compound & symmetry & theory & result & measured \\
\hline
monoclinic TeSeO$_4$ & No. 5 & hybrid DFT (HSE06) & high-frequency dielectric constant ε$_∞$ 4.14; wavenumber of the lowest optical phonon at the Γ point 34 cm^-1; maximum phonon frequency ω$_{max}$ at Γ (with NAC) 840 cm^-1 & - \\
hexagonal SrC$_6$F & No. 187 & DFT (r2SCAN) & line resistivity at 8 nm linewidth and 300 K (square cross-section, r2SCAN) 13.1 micro-ohm cm & - \\
monoclinic Re$_2$W$_3$Al$_4$O$_{21}$ (10$\bar{1}$) & No. 7 & DFT (r2SCAN) & γ$_{surf}$ 0.9 J m⁻² & - \\
tetragonal Cu$_2$KTe$_2$ (103) & No. 139 & DFT (r2SCAN) & workfunction 4.5 eV & - \\
Li2MgSc4Ge2Si6O24 & P-1 & DFT (r2SCAN) & V/N 12 Å3/atom & - \\
CdGeTe2 & P3m1 & r²SCAN+rVV10 & E$_f$ -0.2 eV per atom & - \\
rhombohedral PtLu$_2$Te & No. 166 & r²SCAN, from the optical spectrum & ω$_p$,intra 3.32 eV & - \\
orthorhombic HfO$_2$ & No. 60 & DFT (r2SCAN) & calculated band gap 5.3 eV & HfO2 (phase not stated): band gap = 5.5 eV (approximate) \\
orthorhombic RuTcY (112) & No. 63 & DFT (r2SCAN) & γ$_{surf}$ 1.9 J m⁻² & - \\
rhombohedral Ga$_3$ZnCu$_3$ & No. 160 & DFT (r2SCAN) & ρ$_{calc}$ 7.83 g/cm3; energy relative to the most stable decomposition products 55 meV/atom; crystal binding energy relative to isolated atoms 3.16 eV per atom; electronic density of states at the Fermi level N(E$_F$) 0.25 per eV per atom & - \\
orthorhombic Cu$_3$O$_2$ & No. 65 & hybrid DFT (HSE06) & largest atomic magnetic moment 0.71 Bohr magnetons; J$_s$ 0.00 T; ferromagnetic stabilization energy relative to the lowest competing magnetic order -11 meV per magnetic atom & - \\
tetragonal GeW$_2$O$_6$ & No. 136 & r²SCAN+U & V/N 11 Å3/atom & - \\